Simulation summary

MACE-MPA-0+D3(BJ) (machine-learned potential) gives ordered ScIn0.25Ga0.25Al0.5O3 (No. 146) a K_0 of 181 GPa.
rigid-ion Morse (force field) gives ordered Mg1.5Zn0.5GeO4 (No. 164) a K_0 of 107 GPa.
SevenNet-l3i5+D3(BJ) (machine-learned potential) gives ordered GaTe0.25Se0.75 (No. 156) a K_0 of 29 GPa.
GGA-PBEsol gives CdZnNF (P3m1) a K_0 of 82 GPa.
PET-OMat-S (machine-learned potential) gives Zr4PtPd3SiGe3 (Pm) a K_0 of 152 GPa.
rigid-ion Morse (force field) predicts that ordered Li4Si0.5Ge0.5O4 (No. 38) has a K_0 of 115 GPa.
PET-MAD-S 1.6 (machine-learned potential) gives WC-type ZrS (P-6m2) a K_0 of 128 GPa.
MACE-MPA-0 (machine-learned potential) gives AlIn2B3N6 (Cm) a K_0 of 137 GPa.
PET-OMat-S (machine-learned potential) gives ordered NiP0.5As0.5 (No. 187) a K_0 of 150 GPa.
GFN1-xTB (tight binding) predicts that In7P2As5 (No. 160) has a K_0 of 57 GPa.
MACE-MPA-0 (machine-learned potential) gives Hg3MgS3O (No. 156) a K_0 of 55 GPa.
PET-OMat-S (machine-learned potential) predicts that ordered Mg2Si0.5Ge0.5 (No. 123) has a K_0 of 60 GPa.